Simulation summary

CaYCu2Ge2 in P-3m1, No. 164; DFT (r2SCAN) (remark: doubtful: it relaxed to a cell whose proportions differ from the given one's by over 8%); lowest optical phonon at the zone centre (negative if imaginary): 77.06 cm⁻¹
CaCu$_{2}$Cl$_{4}$ in P-42m; DFT (r2SCAN) (remark: doubtful); hole mass (harmonic mean over directions): 2.892 m_e
Sc6In4AlGa in I4/mmm, No. 139; DFT (PBEsol); density of states within about 0.4 eV of the Fermi level: 0.834 states/eV per atom; shear modulus (Hill average): 45.27 GPa; Young's modulus (Hill average): 113.3 GPa; highest zone-centre vibration of the computed cell: 298.8 cm⁻¹; energy of mixing from Sc3In2Al and Sc3In2Ga in the P4/mmm structure: 3.251 meV/atom; Poisson's ratio (Hill average): 0.251
R-Nb2O5 in C2/m, -1% uniaxial strain along [010]; DD-r2SCANH; calculated band gap: 4.51 eV; vs experimental value: Nb2O5 (phase not stated): band gap 3.4 eV (n-type)
K$_{3}$RbSeSO$_{6}$ in P3m1; r2SCAN+D3(BJ); mean electronic relative permittivity: 2.494; long-wavelength refractive index (mean over directions): 1.579; birefringence (extraordinary less ordinary index): -0.045
CrVMoNbC$_{2}$ in P4mm; HSEsol (remark: without LO-TO splitting); top optical phonon: 730 cm-1
calcium zirconate (CaZrO$_{3}$) in R-3; r2SCAN+rVV10; mean electron mass: 2.03 m_e
Al$_{3}$Au$_{5}$CoZr$_{3}$ in Imm2; EAM (force field) (remark: doubtful: it relaxed to a cell whose proportions differ from the given one's by over 8%); shear modulus (Hill average): 12.67 GPa; Young's modulus (Hill average): 36.43 GPa; Poisson's ratio (Hill average): 0.438; longitudinal speed of sound in a polycrystal: 3.329 km/s; transverse speed of sound in a polycrystal: 1.105 km/s; elastic Debye temperature: 141.2 K
Al$_{2}$In$_{3}$As$_{5}$ in I-4m2; hybrid DFT (HSE06); volume: 26.1 Å³/atom
LaLiS$_{2}$ in I4$_{1}$/amd, in the LiYS$_{2}$ lattice; B1WC; calculated band gap: 2.46 eV
MgSrRb$_{2}$Sb$_{2}$ in P-4m2; PET-OMAD-S (machine-learned potential); energy of formation: -0.65 eV/atom
HgRb$_{4}$P$_{2}$ in R-3m; DFT (r2SCAN); density: 3.567 g/cm³; mean distance to the nearest neighbour: 3.001 Å; lattice constant a: 5.923 Å; lattice constant c: 27.78 Å; mean distance from the Hg site to its 2 nearest neighbours: 2.395 Å
Sn$_{3}$CdRh$_{2}$ in Fmmm; DFT (r2SCAN); volume: 21.2 Å³/atom
SnInPd in F-43m; PET-OMAD-S (machine-learned potential); bulk modulus: 84 GPa
Ge$_{2}$Y$_{2}$S$_{5}$ in P-3m1; BEEF-vdW (remark: without LO-TO splitting); top optical phonon: 296 cm-1
InY2Ag in P4/mmm; hybrid DFT (HSE06); calculated band gap: 0.00 eV
Co$_{3}$Si in Pm-3m; DFT (PBEsol); volume: 10.1 Å³/atom
Zn$_{3}$FeTa$_{2}$ in R-3m, in the Zr$_{2}$FeZn$_{3}$ lattice; DFT (r2SCAN); density of states within about 0.4 eV of the Fermi level: 0.721 states/eV per atom; largest spin moment on one atom: 2.827 μB
stannite InMn$_{2}$CuSe$_{4}$, ε$_{biax}$ = -1.5% in the (001) plane; DFT (r2SCAN); calculated band gap: 1.21 eV
AgNiY$_{2}$ in Amm2, +6.75% shear deformation between [001] and [100]; DFT (r2SCAN); mean distance to the nearest neighbour: 2.832 Å; shortest distance from Y to its first shell of neighbours: 2.928 Å; longest distance from Y to its first shell of neighbours: 3.117 Å
Hf$_{2}$GeN$_{4}$ in I-42d, uniaxial strain ε = +2.4% along [001]; DFT (PBEsol); static permittivity: 30.3
InZrLu$_{2}$ in P4/mmm, in the Sc$_{2}$ZrIn lattice; DFT (r2SCAN) (remark: without LO-TO splitting); top optical phonon: 171 cm-1
Al$_{2}$GaAs$_{2}$Sb in Imm2, ε$_{biax}$ = +3.6% in the (010) plane; PBEsol+D3(BJ); volume: 25.8 Å³/atom
WYO$_{4}$ in Cmmm, ε$_{biax}$ = -1% in the (001) plane; DFT (r2SCAN); density of states within about 0.2 eV of the Fermi level: 0.399 states/eV per atom; energy relative to the unstrained cell: 2.277 meV/atom; mean in-plane stress, positive in tension: -2.895 GPa
Sr$_{2}$SH$_{2}$ in I4/mmm; hybrid DFT (HSE06); calculated smallest direct gap: 3.674 eV
aluminum niobate (AlNbO$_{4}$) in Pnc2, uniaxial strain ε = +0.8% along [100]; TM; calculated smallest direct gap: 3.327 eV
Ga2Al2P3Sb in C2; r2SCAN+D3(BJ); hole mass (harmonic mean over directions): 0.258 m_e
Ti10CdIn in C2/m; DFT (PBEsol); density of states within about 0.4 eV of the Fermi level: 1.324 states/eV per atom
LiIrSe2 in R-3m, No. 166; MACE-MPA-0 (machine-learned potential); elastic constant C44: 9.40 GPa; Poisson's ratio (Hill average): 0.341; longitudinal speed of sound in a polycrystal: 3.259 km/s; transverse speed of sound in a polycrystal: 1.603 km/s; elastic Debye temperature: 202.1 K
YCaSeS in R3m; DFT (PBEsol); volume: 22.4 Å³/atom
Ti4Mg3 in P6/mmm; DFT (PBEsol); density of states within about 0.2 eV of the Fermi level: 1.472 states/eV per atom; shear modulus (Hill average): 27.94 GPa; Young's modulus (Hill average): 74.94 GPa; elastic constant C11: 124.5 GPa; elastic constant C12: 63.56 GPa; elastic constant C13: 47.47 GPa
In$_{4}$TiSc$_{3}$ in I4/mmm, in the LuSc$_{3}$In$_{4}$ lattice; DFT (PBEsol); net moment: 0.25 μB/atom